Simulation summary

a bilayer of WSSe (Se-W-S from the bottom) on MoSSe (Se-Mo-S from the bottom) in AbA BcB stacking, sites lettered from the bottom, anions in capitals, strained to a common lattice; rev-vdW-DF2 (remark: not checked against measurements; sensitive to the choice of valence shells); interlayer distance between facing atomic planes 3.123 Å
3R-stacked bilayer MoS2 (AbA BcB), ε_biaxial = -2%, registry given bottom first, anions in caps; optB86b-vdW (remark: not checked against measurements; sensitive to the choice of valence shells); interlayer distance between facing atomic planes 3.074 Å